{"formula": "the reaction Rh(CH3C(O)CHC(CH2)O)(acac)* → Rh(acac)* + CH3C(O)CHC(CH2)O* on Rh(100)", "case": "acac: acetylacetonate", "xc": "optB88-vdW//rev-vdW-DF2", "remark": "this method puts whole depositions too far uphill", "reaction energy with each species adsorbed separately [eV]": -0.09}
{"formula": "HfO2", "sg": "Pca21", "case": "Y on Hf's site, charge +1, spin 1, about C1 symmetry, nucleus: O with 2 Hf at 2.02 to 2.12 Å and 1 Y at 2.41 Å, 2.33 Å from the atom with the most spin", "xc": "r2SCAN on HSE06 geometries", "remark": "a lower, rearranged state exists; the defect's images may have set the spin's place; the electron may be partly the host's own; in a test radical the isotropic part was over 25% off the all-electron value", "isotropic hyperfine interaction with the oxygen-17 nucleus [MHz]": -28.7, "anisotropic ¹⁷O hyperfine coupling constant b (A∥ = a + 2b) [MHz]": -29.1}
{"formula": "hydroxylated (101) face of α-cristobalite SiO2 with 4.9 OH nm⁻² present as single silanols", "case": "band of the O-H stretch of hydrogen-bonded OH bonded to Si (one mode per cell) at the reacting site before the step O-MoCl4* + BEt3 → O-MoEtCl3* + BEt2Cl (earlier: MoCl5 binds at O-H and loses Cl as HCl), cell area 1.6 nm²", "xc": "GGA-PBEsol", "remark": "not checked against measurements", "out-of-plane IR intensity per cell [km/mol]": 97}
{"formula": "bare Ru(0001) slab", "case": "C atom (bonded to 3 H and N; one of 8 alike) of intact adsorbed Ta(NMe2)5, coverage 0.99 × 10¹⁴ cm⁻²", "xc": "PBEsol ΔSCF on r2SCAN+rVV10 geometries", "remark": "not checked against measurements; at best metastable, as a reacted form is lower", "C 1s BE shift (adsorbate-free surface WF added, ref. C bonded to 3 H and N in PDMAT gas) [eV]": -0.09}
{"formula": "a-GaZnO (Ga:Zn = 1:1)", "case": "Zn atom (with a share of the trapped electrons; neighbours O at 1.99, 2.02 and 2.02 Å; nearest metal Ga at 2.62 Å; 1.97 Å from the defect) at an O vacancy with one H 2.2 Å away (charge -1; as H on metal; the missing O was bonded to 1 Ga and 3 Zn; the metals nearest to the vacant site are Ga at 1.5 Å, Zn at 1.7 Å, Zn at 1.8 Å, Zn at 2.0 Å and Ga at 3.3 Å)", "xc": "r²SCAN", "remark": "a learned potential made the glass; metals trap two of the electrons", "defect-induced increase in the s-electron population of the atom's sphere": 0.06}
{"formula": "isolated Mo adatom at an Co-alloyed close-packed step edge on Mo(110) (Co in alternate edge sites)", "xc": "transition-state theory on r2SCAN+rVV10 with PBEsol's prefactor", "remark": "this method missed its lab check on barriers; the added element's arrangement is assumed; the prefactor is assumed, and may be tenfold off", "k_hop,down per path (T = 25 °C) [s⁻¹]": 1.5e-07, "k_hop,down per path (T = 100 °C) [s⁻¹]": 0.0011, "k_hop,down per path (T = 250 °C) [s⁻¹]": 26, "k_hop,down per path (T = 400 °C) [s⁻¹]": 7000}
{"formula": "amorphous 5:1:3 indium-gallium-zinc oxide", "case": "In atom (bonded to 6 O; 2.52 Å from the defect) at interstitial H (charge -1; as a hydroxyl; nearest metals In at 2.3 Å, Zn at 2.5 Å, In at 2.5 Å, In at 2.7 Å and Zn at 3.0 Å)", "xc": "LAK on r2SCAN geometries", "remark": "such values missed their lab check, which had only other elements; a learned potential made the glass; metals trap two of the electrons, and in HSE06 such forms are almost never as stable as charge +1; includes a lasting rearrangement of the glass", "C_Q(¹¹⁵In) [MHz]": 191}
{"formula": "reaction Ni(Me-amd)2* → Ni(Me-amd)* + Me-amd* on Ni/Si-terminated NiSi(111) precovered with 5.2 Cl per nm²", "case": "1.54 nm² cell, Me-amd: N,N'-dimethylacetamidinate", "xc": "harmonic transition-state theory on rev-vdW-DF2", "remark": "this method missed its lab check on clean surfaces' barriers; the saddle has no imaginary mode on a rigid slab; the surface itself rearranges; the layer rearranges into a higher form than its reference, and a lower one may exist; the search may have missed a lower arrangement of the layer; may be too fast, as any rise to the separated fragments isn't counted", "log10(s_r) at 300 °C, with s_r the reactive sticking coefficient without blocking by the layer": 0.0}
{"formula": "zircon (ZrSiO4)", "case": "Rh_Zr", "xc": "r2SCAN with HSE06 band edges", "remark": "less sure for a partly filled d or f shell; the host's gap may be too narrow", "(2−/−) CTL above the VBM [eV]": 4.27, "(2−/−) CTL below the CBM [eV]": 2.18}
{"formula": "amorphous 2:1:3 indium-gallium-zinc oxide", "case": "O atom (neighbours Ga at 1.80 Å (which has 4 O), In at 2.05 Å (5 O), Zn at 2.08 Å (5 O); 2.51 Å from the defect) at an O vacancy holding two H (charge 0; as two H on metals; the missing O was bonded to 1 Ga and 3 Zn; nearest metals Zn at 1.9 Å, Zn at 2.0 Å, Zn at 2.5 Å, Ga at 3.2 Å and Zn at 3.3 Å)", "xc": "r2SCAN ΔSCF", "remark": "not checked against measurements; a learned potential made the glass", "E_B(O 1s) − ⟨E_B(O 1s, defect-free film)⟩ [eV]": -0.42}
{"formula": "bare β-Si3N4 (10-10) surface", "case": "O atom (in C5H7O2; bonded to C, and to Si of the surface; one of 2 alike) of reacted acetylacetone (enol) (split into C5H7O2 (on Si) and H (on N)), coverage 0.76 × 10¹⁴ cm⁻²", "xc": "r2SCAN on r2SCAN+rVV10 geometries", "remark": "other products may be lower", "O Bader charge (ground state) [e]": -1.38}
{"formula": "a single Re adatom on graphene", "xc": "r2SCAN+rVV10", "remark": "this method missed its lab check on metal adatoms; functionals disagree on its spin", "atomic adsorption energy with respect to the isolated atom (negative means binding) [eV]": -0.216}